Simulation summary

NbNi5 [#216] / r²SCAN / mean Bader charge (Nb): 1.39 e / mean Bader charge (Ni): -0.28 e
Sr3Ag2Sn4 [#12] / r²SCAN / mean Bader charge (Sr): 1.37 e / mean Bader charge (Ag): -0.54 e / mean Bader charge (Sn): -0.76 e